1. amorphous multicomponent oxide with In, Ga and Zn cations in a mole ratio of 3:2:1, O atom (neighbours Ga at 1.82 Å (which has 3 O), In at 2.15 Å (5 O), In at 2.20 Å (6 O); 3.65 Å from the defect) at an O vacancy holding one H (charge 0; as H on metal; the missing O was bonded to 1 In, 1 Ga and 2 Zn; nearest metals Zn at 1.9 Å, Ga at 1.9 Å, Zn at 2.4 Å, In at 2.4 Å and Ga at 2.6 Å): r²SCAN (remark: a learned potential made the glass; this form is never the stable one in HSE06) net s spin on the atom (in its PAW sphere) 0.003 electrons, net p spin on the atom (in its PAW sphere) 0.062 electrons
2. ionization equilibrium [Ru(C<sub>2</sub>H<sub>4</sub>NO<sub>2</sub>)(H<sub>2</sub>O)<sub>4</sub>]⁺ ⇌ H⁺ + [Ru(C<sub>2</sub>H<sub>4</sub>NO<sub>2</sub>)(OH)(H<sub>2</sub>O)<sub>3</sub>] in aqueous media, ligand, in any protonation state: glycinate: PBE0-D3(BJ)/SMD//B3LYP-D4 with no outer waters and a literature proton hydration energy (remark: the same calculation in ωB97M-V/SMD missed its lab check; the method's mean absolute error on like measurements is 4.1 log units) pKa at 25 °C 13.2
3. a-In-Zn-O (cation ratio In:Zn = 1:2), O atom (bonded to 2 In and 2 Zn at 1.94 to 2.23 Å), defect-free, quenched sample 4: r2SCAN with semicore states (remark: such values missed their lab check; a learned potential made the glass; the sign means little, as η is near 1) quadrupole coupling C_Q of ¹⁷O 1.90 MHz
4. hydroxylated MgO(111) substrate with 13.1 × 10¹⁴ bridging OH groups/cm², C atom (in C5H7O2, which has no bond to the surface; bonded to 3 H and C; one of 2 alike) of reacted acetylacetone (enol) (split into C5H7O2 (with no bond to the surface) and H (on O)), coverage 1.09 per nm²: PBEsol ΔSCF on r2SCAN+rVV10 geometries (remark: not checked against measurements; other products may be lower) core-level C 1s binding-energy shift (relative to C bonded to 3 H and C in gaseous Hacac, a mean over 2 such atoms) -2.41 eV
5. Ge(111), with one H on each top Ge atom, etch step (*Ge)GeF3 + HF(g) + H2O(g) → *GeH + GeF4(g) + H2O(g) (HF breaking the last Ge-Ge back bond, with H2O as the proton's relay; once the site has reacted with 2 HF), 1.25 nm² cell: RPBE//r2SCAN+rVV10 (remark: not checked against measurements; a better way to the gas may need less; may include the relief of strain in an etched pit; other bonds change too; the product probably lies well above its usual form) desorption energy of both gaseous products -0.11 eV
6. gaseous Ta(NtBu)Br2, name: dibromo(tert-butylimido)tantalum: G0W0@ωB97X-D3(BJ)//ωB97X-D3(BJ) (remark: not checked against measurements) binding energy of occupied level 19 (counted from the highest, with levels of like energy grouped) 26.8 eV
7. Mg1 Se2 Zn1 (space group #115), Ba dopant on a Zn site, an ordered alloy: r2SCAN+rVV10 with HSE06 band edges + a polaron self-interaction correction (remark: such peaks were too low in GaN) emission peak if radiative (electron capture at charge +1) 2.22 eV
8. a-In-Ga-O (cation ratio In:Ga = 2:1), O atom (bonded to 3 In and 1 Ga; 2.59 Å from the defect) at an O vacancy (charge 0; the missing O was bonded to 4 In; nearest metals In at 1.6 Å, In at 2.2 Å, In at 2.2 Å, In at 2.6 Å and In at 3.6 Å): r²SCAN (remark: not checked against measurements; a learned potential made the glass; with the core hole its sign may differ) initial-state O 1s binding-energy shift (relative to its element's mean in the defect-free film) 0.48 eV, initial-state O 1s binding-energy shift (relative to the same atom without the defect) 0.33 eV
9. splitting of surface-bound Si<sub>2</sub>H<sub>6</sub> into 2 surface-bound SiH<sub>3</sub> fragments on the (321) face of molybdenum already carrying 3.6 N(CH<sub>3</sub>)<sub>2</sub> per square nanometer, 1.11 nm² cell: optB88-vdW//rev-vdW-DF2 (remark: the same calculation in rev-vdW-DF2 missed its lab check on clean surfaces' barriers; the layer rearranges into a higher form than its reference, and a lower one may exist; getting through the layer probably has a higher barrier; only an estimate, as no saddle converged) energy of the transition state relative to the gas-phase reactant -0.03 eV
10. hydroxylated m-HfO<sub>2</sub>(-111) with terminal and bridging OH coverages of 2.3 and 2.3 nm⁻², O atom (in C3NiO3; bonded to C; one of 3 alike) of the adsorbed product of the step Ni(CO)4 → Ni(CO)3* + CO, coverage 0.76 per nm²: r2SCAN ΔSCF on r2SCAN+rVV10 geometries (remark: its lab check passed, but had no case like this; the product may have lower forms) initial-state part of the O 1s shift (relative to the substrate's own line) 2.50 eV
11. (100) face of copper with one cobalt atom incorporated substitutionally in its first atomic layer: BEEF-vdW on rescaled rev-vdW-DF2 geometries (remark: the same calculation in rev-vdW-DF2 missed its lab check on pure metals) substitution energy (Co taken from ferromagnetic solid Co, Cu returned to solid Cu) 0.97 eV
12. Sn_3 cluster on the clean GaAs(110) surface, lowest form found, unreacted with the surface: PBEsol (remark: the same calculation in r2SCAN+rVV10 missed its lab check; the program warned about an electronic state; the flat form isn't level) binding energy per atom against free atoms (positive if bound) 3.13 eV
13. reaction Rh(cod)(Cp)* → Rh(cyclo[CCH2CH2CHCHCH2CH2CH])(Cp)* + H* on Rh(211) precovered with 7.9 O per nm², 1.78 nm² cell, cod: 1,5-cyclooctadiene: harmonic transition-state theory on optB88-vdW//rev-vdW-DF2 (remark: the same calculation in rev-vdW-DF2 missed its lab check on clean surfaces' barriers; the surface itself rearranges; the layer rearranges into a higher form than its reference, and a lower one may exist; an adsorbate's ring lies on the surface, and has nearly left its metal; the barrier may be too high, as the path starts above the reactants' lowest state; may be too fast, as any rise to the separated fragments isn't counted) log10 of the forward rate constant in s⁻¹ (200 °C) 4.8, log10 of the forward rate constant in s⁻¹ (300 °C) 6.3, log10 of the forward rate constant in s⁻¹ (400 °C) 7.4
14. cadmium telluride (CdTe) (space group #216), V_Cd defect at the 30° Shockley partial with Te core, Burgers vector 1/6⟨112⟩, line along ⟨110⟩, glide plane (111), lowest core structure found, one defect per 18.5 Å of line: HSE06 on r2SCAN geometries (remark: the same calculation in r2SCAN missed its lab check in Si) binding energy to the dislocation (positive if they attract, Fermi level 57% of the way up the gap, charge 0 at the core and -2 in the bulk) 0.89 eV, binding energy to the dislocation (positive if they attract, charge 0) 1.53 eV, binding energy to the dislocation (positive if they attract, charge -2) -0.36 eV
15. alpha-aluminum oxide (space group #167), F dopant on an O site next to an O monovacancy, net spin 0 μB at charge +1 and 1 μB at charge 0, in a metastable form at charge +1: DD-r2SCAN (remark: such values missed their lab check) emission width at 0 K (hole capture at charge 0) 0.71 eV
16. 4H-SiC (space group P63mc), interstitial Mo, 4H polytype, charge +2, spin 1, about Cs symmetry, nucleus: Si with 4 C at 1.88 to 1.89 Å, 3.66 Å from the atom with the most spin, mean of 2 alike: HSE06 (remark: the ground state is unsure; the isotropic part lacks core polarization) isotropic ²⁹Si hyperfine coupling a -4.80 MHz, axial ²⁹Si hyperfine coupling b (A∥ = a + 2b) -0.75 MHz
17. wet-etch step in which aqueous HF<sub>2</sub>⁻ and NH<sub>4</sub>⁺ together break the Si-Ge bond of the SiGe model SiH<sub>3</sub>-GeH<sub>3</sub>, 3 further explicit waters, etchant at 1 mol/L, its parts already together, associative path: ωB97M-V/SMD//B3LYP-D4 (remark: this method missed its lab check; rough, as its top isn't a saddle; ωB97M-V's barriers for Ge and SiGe are far above those from measured etch rates) gas-phase electronic part of the Gibbs energy barrier at 25 °C 91.3 kJ/mol, continuum solvation part of the Gibbs energy barrier at 25 °C -54.1 kJ/mol, zero-point part of the Gibbs energy barrier at 25 °C 2.2 kJ/mol, thermal enthalpy part of the Gibbs energy barrier at 25 °C 2.5 kJ/mol, entropic (-TΔS) part of the Gibbs energy barrier at 25 °C 39.3 kJ/mol
18. OH-terminated SiO<sub>2</sub>(101) (α-cristobalite, single silanols, 4.9 OH nm⁻²), etch step (*O)3Si(CF3) + HF(g) + H2O(g) → (*O)3SiF + CHF3(g) + H2O(g) (HF replacing CF3, with H2O as the proton's relay), 1.63 nm² cell: r2SCAN+rVV10 zero-point correction to the reaction energy (from the separated reactants to the separated products) 0.13 eV
19. wurtzite gallium(III) nitride, Al dopant on a Ga site next to a N interstitial, charge +3, atom: Al with 5 N at 1.86 to 2.19 Å and 3 Ga at 2.68 Å, part of the defect: HSE06 ΔSCF on r2SCAN geometries (remark: such values missed their lab check, which had only other elements) core-level Al 2p binding-energy shift (relative to Al on Ga's site at charge 0) 1.73 eV
20. HZO (HfZrO<sub>4</sub>) (space group #7), La dopant on a Hf site next to a Mg dopant on a Hf site, polar orthorhombic phase, Hf and Zr in alternate (001) planes, charge 0, spin 1/2, about C1 symmetry, nucleus: Zr with 7 O at 2.05 to 2.27 Å, 2.09 Å from the atom with the most spin: DD-PBE0 on HSE06 geometries (remark: a lower, rearranged state exists; the isotropic part is numerically unsure by about 3 MHz; the isotropic part lacks core polarization) isotropic ⁹¹Zr hyperfine coupling a 13.2 MHz
21. Si2CN4 (space group Aea2), interstitial Ar: r2SCAN with HSE06 band edges (remark: the carriers may be the host's own; a lower state may be missing) highest stable charge 0.00 e
22. GaAl3P4 (space group P-43m), Co on Al's site, an ordered alloy, with the pure elements as reservoirs: r2SCAN with HSE06 band edges (remark: not checked against measurements) formation energy with Fermi level in mid gap 2.03 eV, most stable charge with Fermi level in mid gap -1 e
23. acid-hydrolytic rupture of the Si–N linkage of Si(OH)<sub>3</sub>-NHSiH<sub>3</sub> (a molecular model of silicon nitride) by H<sub>3</sub>O⁺ in aqueous media, 4 further explicit waters, etchant at 1 mol/L, associative path: PBE0-D3(BJ)/SMD//B3LYP-D4 (remark: this method missed its lab check; in ωB97M-V/SMD it lies below a neighboring minimum, so is no barrier from that side) Gibbs energy of the second transition state relative to the separated reactants (H transfer, 25 °C) 21.6 kJ/mol
24. cubic indium(III) phosphide (space group #216), P interstitial, net spin 0 μB at charge +1 and 1 μB at charge 0: HISS (remark: a lower electronic state was found; such values missed their lab check) vertical photoionization energy (electron release from charge 0) 1.50 eV, vertical emission energy if radiative (hole capture at charge 0) 0.22 eV
25. Mn substituting on the Si sublattice at the symmetric Σ9 (221)[1-10] tilt grain boundary in C1 (fluorite) CoSi<sub>2</sub>, one solute atom per 1.27 nm²: PBEsol (remark: not checked against measurements) Rice-Wang change in the work of separation per solute atom (negative if embrittling) (solute at its most stable site on either fracture surface) 0.47 eV
26. inward migration of P at the C54-TiSi<sub>2</sub>(111) surface with Si termination, axes a < b < c, 1.5 P atoms/nm², from its most stable site on the surface to that up to 2.15 Å deep: rev-vdW-DF2 + harmonic transition-state theory (remark: not checked against measurements; the clean surface is partly reconstructed; the saddle leads to a state with a displaced host atom) log10 of the rate constant in s⁻¹ (200 °C) -17.6, log10 of the rate constant in s⁻¹ (300 °C) -12.4, log10 of the rate constant in s⁻¹ (400 °C) -8.7
27. copper(I) oxide (Cu<sub>2</sub>O) (space group #224), N interstitial migration, path: the lowest for long-range travel, charge +1: HSE06 (remark: a rival form or path lies close; the supercell may bias an open shell's anisotropy; not checked against measurements) lowest principal value of the saddle's elastic dipole less the ground state's orientation average (positive if it expands the crystal) -6.1 eV, middle principal value of the saddle's elastic dipole less the ground state's orientation average (positive if it expands the crystal) -4.1 eV, highest principal value of the saddle's elastic dipole less the ground state's orientation average (positive if it expands the crystal) 1.7 eV
28. isolated W adatom on 2% biaxially compressed free-standing monolayer 2H-WSe<sub>2</sub>: r2SCAN+rVV10 (remark: the same atoms are lower as another defect; not checked against measurements) binding energy of the free neutral atom to the sheet (positive if bound) 1.11 eV
29. amorphous multicomponent oxide with In, Ga and Zn cations in a mole ratio of 1:2:1, O atom (neighbours Ga at 1.82 Å (which has 4 O), Zn at 1.97 Å (4 O), In at 2.05 Å (5 O)), defect-free, quenched sample 6, 1 eV broadening, energy scale calibrated to ZnO's measured peak: r2SCAN with half a core hole (remark: not checked against measurements; a learned potential made the glass) peak cross-section of the O K-edge absorption (1st of 2 peaks) 1.10 Mb, peak cross-section of the O K-edge absorption (2nd of 2 peaks) 0.86 Mb
30. hafnium disilicide (HfSi<sub>2</sub>) (space group #63), C49 structure, axes c < a < b, in shear on (100) along [001], other stresses relaxed: r²SCAN (remark: past the first instability in r2SCAN) shortest Si-Si distance (among the unstrained crystal's neighbours, at the highest stress) 2.38 Å, longest Si-Si distance (among the unstrained crystal's neighbours, at the highest stress) 3.04 Å, shortest Hf-Si distance (among the unstrained crystal's neighbours, at the highest stress) 2.54 Å, longest Hf-Si distance (among the unstrained crystal's neighbours, at the highest stress) 3.14 Å
31. amorphous multicomponent oxide with In, Ga and Zn cations in a mole ratio of 1:4:1, Zn atom (bonded to 4 O; 3.92 Å from the defect) at interstitial H (charge -1; as a hydroxyl; nearest metals Ga at 2.3 Å, Ga at 2.5 Å, Ga at 2.5 Å, Ga at 2.9 Å and In at 3.3 Å): r²SCAN (remark: not checked against measurements; a learned potential made the glass; metals trap two of the electrons, and in HSE06 such forms are almost never as stable as charge +1; includes a lasting rearrangement of the glass; without the cell's charged background, about 0.2 eV higher per unit of positive charge; with the core hole its sign may differ) initial-state Zn 1s binding-energy shift (relative to its element's mean in the defect-free film) -0.03 eV, initial-state Zn 1s binding-energy shift (relative to the same atom without the defect) -0.01 eV
32. silicon vacancy near the interface of HfO<sub>2</sub>/SiO<sub>2</sub> on the (001) surface of Si, 4.4 Å into the Si from interface 1, the upper (001) face of Si against SiO2, at a site bonded to 4 Si: HSE06 (remark: one site in one model; a nearby site is lower; a lower state of another sort isn't counted; the defect moves or rebonds away from this site; a broken-symmetry spin state; this method missed its lab check) effective correlation energy U (charge -1) 0.36 eV